crystal	space group	system	theory	remark	density of states within about 0.2 eV of the Fermi level [states/eV per atom]
Al₂B₃As₃Sb₂	Imm2, no. 44	uniaxial strain ε = +2% along [010]	HSE06	-	0.033
Ru₂Mo₂Si₃Ge	P4mm, no. 99	in the unit cell of Co₂Mo₂Si₃Ge	vdW-DF-cx	doubtful	0.582